With DFT-PBEsol, we obtain for trigonal Al3Br2Hg3IS3 (P31m) (remark: doubtful: the cell and its end members may not have kept one structure) an energy of mixing from HgAlSBr and HgAlSI in the P3m1 structure of -12.73 meV/atom.